Simulation summary

Q: What does r²SCAN+SOC give for an As-on-Al substitution (AsAl) in tetragonal Pt<sub>3</sub>Al (P4/mbm) (1 in 8)?
A: The N(E) within ~0.4 eV of E<sub>F</sub> is 0.497 states/eV per atom.

Task: estimate the DFT-HSE06 result for an Au-on-Nb substitution (AuNb) in 211 MAX phase Nb<sub>2</sub>AlC (1 in 16).
Answer: N(E) within ~0.4 eV of E<sub>F</sub> 0.303 states/eV per atom

Q: What does DFT-PBEsol give for a Zr-on-Pd substitution (ZrPd) in kotulskite (PdTe) (1 in 16)?
A: The N(E) within ~0.4 eV of E<sub>F</sub> is 0.547 states/eV per atom.

Q: What does LAK give for a neutral Mo-site vacancy (v<sub>Mo</sub>) (site 1 of 5) in orthorhombic Ti<sub>2</sub>VMo<sub>5</sub>N<sub>4</sub> (Pmm2) (24-atom cell)?
A: The N(E) within ~0.4 eV of E<sub>F</sub> is 0.536 states/eV per atom.

Task: estimate the DFT-PBEsol result for Ga substituting for Al in NbMnIrAl (F-43m) (12.5% Ga) (remark: doubtful: the average over energy may be far from the value at the Fermi level itself, and can even change the other way).
Answer: N(E) within ~0.4 eV of E<sub>F</sub> 0.311 states/eV per atom

Q: What does DFT-HSE06 give for an Ir-on-Ru substitution (IrRu) (site 4 of 4) in orthorhombic TaNbRu<sub>4</sub>Rh<sub>2</sub> (Pmm2) (1 in 16)?
A: The N(E) within ~0.4 eV of E<sub>F</sub> is 0.680 states/eV per atom.

Task: estimate the r²SCAN+SOC result for neutral H in an interstitial position (H<sub>i</sub>) in orthorhombic Sc<sub>4</sub>BiSe<sub>3</sub> (Pmmm) (32-atom cell).
Answer: N(E) within ~0.4 eV of E<sub>F</sub> 0.568 states/eV per atom

Q: What does EV93 give for rhombohedral SnGe<sub>6</sub> (R-3m)?
A: The N(E) within ~0.4 eV of E<sub>F</sub> is 0.038 states/eV per atom.

Task: estimate the DFT-r2SCAN result for Ba4CaTa3O12 (Im-3m).
Answer: N(E) within ~0.4 eV of E<sub>F</sub> 0.252 states/eV per atom

Task: estimate the BEEF-vdW result for a Mg-on-In substitution (MgIn) in tetragonal Ag<sub>5</sub>ZnIn (P4/mmm) (1 in 4).
Answer: N(E) within ~0.4 eV of E<sub>F</sub> 0.316 states/eV per atom

Q: What does DFT-r2SCAN give for a Co-on-Fe substitution (CoFe) (site 2 of 4) in trigonal TaNb<sub>2</sub>Fe<sub>8</sub>Al (P3m1) (1 in 24)?
A: The N(E) within ~0.4 eV of E<sub>F</sub> is 0.784 states/eV per atom, the spin polarisation of the electronic states near the Fermi level is 17.05 %, the total magnetic moment per cell is 47.69 μ_B and the maximum atom-resolved spin moment is 2.502 μ_B.

Q: What does r²SCAN+rVV10 give for hexagonal Ba<sub>4</sub>PdCuZn<sub>2</sub> (P-6m2)?
A: The N(E) within ~0.4 eV of E<sub>F</sub> is 0.847 states/eV per atom.